According to r2SCAN, filled skutterudite NdFe4P12 has a density of states at the Fermi energy of 0.37 per eV per atom.
According to r2SCAN, Zn3InGa2 (C2/m) has a density of states at the Fermi energy of 0.32 per eV per atom.
At the r2SCAN level, Sr3Pt3Al (Cmcm) shows a density of states at the Fermi energy of 0.43 per eV per atom.
According to r2SCAN, SrMg3Cu2 (P6/mmm) has a density of states at the Fermi energy of 0.46 per eV per atom.
At the r2SCAN level, Pu2N2Te (I4/mmm) shows a density of states at the Fermi energy of 0.36 per eV per atom.
At the r2SCAN level, Ta2NiPd6 (Fmmm) shows a density of states at the Fermi energy of 0.73 per eV per atom.
At the r2SCAN level, SrPd4Ag8 (I4/mmm) shows a density of states at the Fermi energy of 0.28 per eV per atom.
At the r²SCAN+rVV10 level, Ba3Zr2S6 (R-3c) shows a density of states at the Fermi energy of 0.23 per eV per atom.